r2SCAN run on Sr₃NbAl₂O₉ [P3̄m1], Nb(Al)[0] center, 45-atom cell, μ_i = μ_i(pure element) finished: E_f = -3.77 eV